1. Pd3V (#194): GGA-PBEsol density of states within about 0.4 eV of the Fermi level 0.931 states/eV per atom, spin polarisation near the Fermi level 45.74 %, largest spin moment on one atom 0.962 μB
2. Fe2PdNi (I4/mmm), Mn substituting for Fe, 1 in 16: GGA-PBEsol density of states within about 0.4 eV of the Fermi level 0.783 states/eV per atom, spin polarisation near the Fermi level -37.32 %, net spin moment of the cell 52.21 μB, largest spin moment on one atom 3.274 μB
3. Mo7WCr (Fmm2): r²SCAN+rVV10 formation energy 0.1 eV per atom
4. Pd6ScLa (#123), Au at the Pd position (Au_Pd) (next to 8 Pd and 4 Sc), 1-in-24 replacement: r2SCAN meta-GGA (remark: doubtful) substitution energy -0.2 eV
5. Zn4AuAgZr2 (#38): r²SCAN+rVV10+SOC (remark: doubtful: it includes the strain energy of another functional's geometry) energy of mixing from ZrAuZn2 and ZrAgZn2 in the Cmcm structure 2.864 meV/atom
6. MnSr2O3Cl (#129), (100) facet, 9.6 Å thick: DFT-LDA magnetic moment 0.6 μB per atom
7. Ca8BiAs3O2 (Amm2): HSE06 hybrid DFT calculated band gap 1.9 eV
8. Nb3B2 (P4/mbm), Lu substituting for Nb (6-fold site), 16.7% Lu: HSE06 hybrid DFT density of states within about 0.4 eV of the Fermi level 0.389 states/eV per atom
9. CaAlAsO (P63mc), (11-20) surface, 7.8 Å film: HSE06 hybrid DFT electron affinity 2.2 eV
10. Rh3MgB (#221): r2SCAN meta-GGA lattice constant a 4.071 Å
11. AgNiMg2 (#123), neutral vacancy on the Ni sublattice (V_Ni), 32-atom supercell: MS1 density of states within about 0.4 eV of the Fermi level 0.403 states/eV per atom
12. InSc2Mg (#63): DFT-LDA density of states within about 0.4 eV of the Fermi level 0.838 states/eV per atom